Nitrogen trapped by the silicon vacancy in hexagonal Si<sub>2</sub>Ta (space group P6<sub>2</sub>22, hexagonal) was studied in RPBE on rescaled r²SCAN geometries (remark: not checked against measurements), where its log₁₀(N<sub>vac</sub>/N<sub>host</sub>) for a trapped N fraction of 0.5 at T = 100 °C equals -16.8, its log₁₀(N<sub>vac</sub>/N<sub>host</sub>) for a trapped N fraction of 0.5 at T = 400 °C equals -9.6 and its log₁₀(N<sub>vac</sub>/N<sub>host</sub>) for a trapped N fraction of 0.5 at T = 800 °C equals -6.3.